Computed values

Formula & Space group & System & Functional & Remark & Result \\
\hline
wurtzite AlN & P6_3mc, hexagonal & O-on-N substitution, net spin moment: 1 μB for charge 0, 0 μB for charge -1 & DD-r2SCAN & one charge is never the lowest (negative U); such values missed their lab check & lattice relaxation energy in charge state 0, starting from the relaxed structure of charge state -1 1.56 eV; lattice relaxation energy in charge state -1, starting from the relaxed structure of charge state 0 1.44 eV \\
zinc-blende InP & F-43m & As on In's site, net spin 0 μB at charge +2 and 1 μB at charge +1 & HISS & such values missed their lab check & lattice relaxation energy in charge state +2, starting from the relaxed structure of charge state +1 0.30 eV; Huang–Rhys factor S for relaxation in charge state +2 from the geometry of charge state +1 11; effective phonon energy at charge +2, +2/+1 configuration coordinate 26 meV; lattice relaxation energy in charge state +1, starting from the relaxed structure of charge state +2 0.30 eV; Huang–Rhys factor S for relaxation in charge state +1 from the geometry of charge state +2 12; effective phonon energy at charge +1, +2/+1 configuration coordinate 25 meV \\
zinc-blende GaAs & F-43m & S on As's site next to interstitial H, net spin 0 μB at charge +2 and 1 μB at charge +1, in a metastable form at charge +1 & HISS & one charge is never the lowest (negative U); the pair isn't bound at some charges; such values missed their lab check & lattice relaxation energy in charge state +2, starting from the relaxed structure of charge state +1 0.50 eV; Huang–Rhys factor S for relaxation in charge state +2 from the geometry of charge state +1 21; effective phonon energy at charge +2, +2/+1 configuration coordinate 24 meV; lattice relaxation energy in charge state +1, starting from the relaxed structure of charge state +2 0.38 eV; Huang–Rhys factor S for relaxation in charge state +1 from the geometry of charge state +2 19; effective phonon energy at charge +1, +2/+1 configuration coordinate 19 meV \\
m-HfO2 & - & complex of a Si-on-Hf substitution and a W-on-Hf substitution, N↑ − N↓ equivalent to 1 μB at q = +1 and 2 μB at q = 0, higher-lying local minimum at q = +1 & HSE06 & such values missed their lab check & lattice relaxation energy in charge state +1, starting from the relaxed structure of charge state 0 0.90 eV; Huang–Rhys factor S for relaxation in charge state +1 from the geometry of charge state 0 18; effective phonon energy at charge +1, +1/0 configuration coordinate 43 meV; lattice relaxation energy in charge state 0, starting from the relaxed structure of charge state +1 0.93 eV; Huang–Rhys factor S for relaxation in charge state 0 from the geometry of charge state +1 19; effective phonon energy at charge 0, +1/0 configuration coordinate 42 meV \\
baddeleyite (ZrO2) & - & Ga-on-Zr substitution, net spin moment: 1 μB for charge 0, 0 μB for charge -1 & HSE06 & the same atoms are lower as another defect; from an extrapolated curve; such values missed their lab check & lattice relaxation energy in charge state 0, starting from the relaxed structure of charge state -1 1.12 eV; Huang–Rhys factor S for relaxation in charge state 0 from the geometry of charge state -1 31 \\
bixbyite In2O3 & - & N-on-O substitution, net spin moment: 0 μB for charge +5, 1 μB for charge +4 & r2SCAN & it has rearranged away from the named sites; an unsure charge correction; one charge would lose its carrier to a band; the same atoms are lower as another defect; from an extrapolated curve; such values missed their lab check & lattice relaxation energy in charge state +5, starting from the relaxed structure of charge state +4 0.95 eV; Huang–Rhys factor S for relaxation in charge state +5 from the geometry of charge state +4 35 \\
zinc blende AlSb & - & Ti-on-Al substitution & r2SCAN+rVV10 with HSE06 band edges & unreliable, as a larger cell changes the relaxation energy greatly; this method missed its lab check on levels & d_FC (hole capture, initial charge state -1) 0.06 eV \\
diamond cubic Si & - & complex of a substitutional Ge impurity and an interstitial Cu atom, net spin moment: 0 μB for charge +1, 1 μB for charge 0 & HSE06 & depends on the cell's size; such values missed their lab check & lattice relaxation energy in charge state +1, starting from the relaxed structure of charge state 0 0.01 eV; Huang–Rhys factor S for relaxation in charge state +1 from the geometry of charge state 0 0.23; effective phonon energy at charge +1, +1/0 configuration coordinate 35 meV; lattice relaxation energy in charge state 0, starting from the relaxed structure of charge state +1 0.01 eV; Huang–Rhys factor S for relaxation in charge state 0 from the geometry of charge state +1 0.23; effective phonon energy at charge 0, +1/0 configuration coordinate 34 meV \\
wurtzite GaN & - & complex of an Al-on-Ga substitution and the Ga vacancy, net spin moment: 2 μB for charge -1, 1 μB for charge -2 & HISS & such values missed their lab check & lattice relaxation energy in charge state -1, starting from the relaxed structure of charge state -2 0.69 eV; Huang–Rhys factor S for relaxation in charge state -1 from the geometry of charge state -2 15; effective phonon energy at charge -1, -1/-2 configuration coordinate 40 meV; lattice relaxation energy in charge state -2, starting from the relaxed structure of charge state -1 0.73 eV; Huang–Rhys factor S for relaxation in charge state -2 from the geometry of charge state -1 15; effective phonon energy at charge -2, -1/-2 configuration coordinate 43 meV \\
triclinic Ge4Se3S & P-1, triclinic & Ga-on-Ge substitution, chemically ordered alloy, 2i lattice site, coordination shell of 1 S and 2 Se with mean radius 2.53 Å & r2SCAN+rVV10 with HSE06 band edges & a charge may not be stable; unreliable, as a larger cell changes the relaxation energy greatly; this method missed its lab check on levels & relaxation energy for electron capture in charge state 0 0.24 eV; mean energy of the phonons coupled to electron capture by a center of charge 0 23 meV \\
4H-SiC & - & complex of an As-on-Si substitution and a Sc-on-Si substitution, hk configuration on Si sites, total magnetic moment 1 μ_B for q = +1 and 0 μ_B for q = 0 & DD-r2SCAN & such values missed their lab check & lattice relaxation energy in charge state +1, starting from the relaxed structure of charge state 0 0.38 eV; Huang–Rhys factor S for relaxation in charge state +1 from the geometry of charge state 0 6.7; effective phonon energy at charge +1, +1/0 configuration coordinate 49 meV; lattice relaxation energy in charge state 0, starting from the relaxed structure of charge state +1 0.47 eV; Huang–Rhys factor S for relaxation in charge state 0 from the geometry of charge state +1 8.0; effective phonon energy at charge 0, +1/0 configuration coordinate 52 meV \\
alpha-Al2O3 & R-3c, rhombohedral & Ge-on-Al substitution, net spin moment: 0 μB for charge +1, 1 μB for charge 0 & HISS & one charge is never the lowest (negative U); such values missed their lab check & lattice relaxation energy in charge state +1, starting from the relaxed structure of charge state 0 2.24 eV; Huang–Rhys factor S for relaxation in charge state +1 from the geometry of charge state 0 30; effective phonon energy at charge +1, +1/0 configuration coordinate 69 meV; lattice relaxation energy in charge state 0, starting from the relaxed structure of charge state +1 2.27 eV; Huang–Rhys factor S for relaxation in charge state 0 from the geometry of charge state +1 33; effective phonon energy at charge 0, +1/0 configuration coordinate 64 meV \\
HfZrO4 & Pc, monoclinic & La-on-Zr substitution, net spin moment: 3 μB for charge +2, 2 μB for charge +1 & r2SCAN & the same atoms are lower as another defect; the spin is unsure; one charge would lose its carrier to a band; from an extrapolated curve; such values missed their lab check & lattice relaxation energy in charge state +2, starting from the relaxed structure of charge state +1 0.63 eV; Huang–Rhys factor S for relaxation in charge state +2 from the geometry of charge state +1 18 \\
β-Si3N4 & - & complex of a C-on-Si substitution and the N vacancy, 3-fold Si-coordinated N site, mean distance 1.74 Å, total magnetic moment 1 μB for q = -2 and 0 μB for q = -3, metastable configuration for q = -2 & r2SCAN & it has rearranged away from the named sites; the same atoms are lower as another defect; such values missed their lab check & lattice relaxation energy in charge state -2, starting from the relaxed structure of charge state -3 1.26 eV; Huang–Rhys factor S for relaxation in charge state -2 from the geometry of charge state -3 20; effective phonon energy at charge -2, -2/-3 configuration coordinate 58 meV; lattice relaxation energy in charge state -3, starting from the relaxed structure of charge state -2 0.94 eV; Huang–Rhys factor S for relaxation in charge state -3 from the geometry of charge state -2 15; effective phonon energy at charge -3, -2/-3 configuration coordinate 54 meV \\
monoclinic Ga2O3 & - & complex of an interstitial H atom and a native O interstitial, net spin moment: 0 μB for charge +1, 1 μB for charge 0 & r2SCAN & a lower electronic state was found; one charge is never the lowest (negative U); from an extrapolated curve; such values missed their lab check & lattice relaxation energy in charge state 0, starting from the relaxed structure of charge state +1 4.84 eV \\
Si2N2O & Cmc21 & Cu on Si's site, net spin 2 μB at charge -1 and 1 μB at charge -2 & DD-r2SCAN & such values missed their lab check & lattice relaxation energy in charge state -1, starting from the relaxed structure of charge state -2 0.76 eV; Huang–Rhys factor S for relaxation in charge state -1 from the geometry of charge state -2 11; effective phonon energy at charge -1, -1/-2 configuration coordinate 55 meV; lattice relaxation energy in charge state -2, starting from the relaxed structure of charge state -1 0.78 eV; Huang–Rhys factor S for relaxation in charge state -2 from the geometry of charge state -1 12; effective phonon energy at charge -2, -1/-2 configuration coordinate 55 meV \\
tetragonal SrTiO3 & I4/mcm & Os on Ti's site, net spin 2 μB at charge 0 and 1 μB at charge -1 & r2SCAN & depends on the cell's size; may include a distortion of the host itself; such values missed their lab check & lattice relaxation energy in charge state 0, starting from the relaxed structure of charge state -1 0.54 eV; Huang–Rhys factor S for relaxation in charge state 0 from the geometry of charge state -1 11; effective phonon energy at charge 0, 0/-1 configuration coordinate 33 meV; lattice relaxation energy in charge state -1, starting from the relaxed structure of charge state 0 0.53 eV; Huang–Rhys factor S for relaxation in charge state -1 from the geometry of charge state 0 9.9; effective phonon energy at charge -1, 0/-1 configuration coordinate 33 meV \\
alpha-quartz SiO2 & P3_221, trigonal & complex of a Mg-on-Si substitution and the O vacancy, N↑ − N↓ equivalent to 0 μB at q = 0 and 1 μB at q = -1, higher-lying local minimum at q = -1 & DD-r2SCAN & such values missed their lab check & lattice relaxation energy in charge state 0, starting from the relaxed structure of charge state -1 3.15 eV \\
zinc blende ZnS & F-43m, cubic & interstitial H atom, net spin moment: 0 μB for charge +1, 1 μB for charge 0 & HSE06 & a lower electronic state was found; one charge is never the lowest (negative U); from an extrapolated curve; such values missed their lab check & lattice relaxation energy in charge state 0, starting from the relaxed structure of charge state +1 1.38 eV \\
hafnon (HfSiO4) & - & Mn-on-Hf substitution, net spin moment: 5 μB for charge +2, 4 μB for charge +1 & DD-r2SCAN & the spin is unsure; from an extrapolated curve; such values missed their lab check & lattice relaxation energy in charge state +2, starting from the relaxed structure of charge state +1 1.55 eV \\
cubic Y2O3 & Ia-3 & Hf on Y's site, on the Y site with 6 O neighbours at a mean 2.28 Å, net spin 0 μB at charge +1 and 1 μB at charge 0, in a metastable form at charge +1 & HISS & from an extrapolated curve; such values missed their lab check & lattice relaxation energy in charge state 0, starting from the relaxed structure of charge state +1 1.38 eV; Huang–Rhys factor S for relaxation in charge state 0 from the geometry of charge state +1 36 \\
A-La2O3 & - & Fe-on-La substitution, net spin moment: 7 μB for charge +2, 6 μB for charge +1 & HSE06 & such values missed their lab check & lattice relaxation energy in charge state +1, starting from the relaxed structure of charge state +2 1.25 eV \\
wurtzite BeO & - & F-on-O substitution, net spin moment: 0 μB for charge -1, 1 μB for charge -2 & DD-r2SCAN & one charge is never the lowest (negative U); such values missed their lab check & lattice relaxation energy in charge state -1, starting from the relaxed structure of charge state -2 2.04 eV; Huang–Rhys factor S for relaxation in charge state -1 from the geometry of charge state -2 27; effective phonon energy at charge -1, -1/-2 configuration coordinate 68 meV; lattice relaxation energy in charge state -2, starting from the relaxed structure of charge state -1 1.75 eV; Huang–Rhys factor S for relaxation in charge state -2 from the geometry of charge state -1 25; effective phonon energy at charge -2, -1/-2 configuration coordinate 64 meV \\
wurtzite ZnO & P63mc & Ga on Zn's site next to a vacancy of O, net spin 0 μB at charge +3 and 1 μB at charge +2, in a metastable form at charge +2 & r2SCAN & one charge is never the lowest (negative U); the pair isn't bound at some charges; from an extrapolated curve; such values missed their lab check & lattice relaxation energy in charge state +2, starting from the relaxed structure of charge state +3 0.74 eV; Huang–Rhys factor S for relaxation in charge state +2 from the geometry of charge state +3 44 \\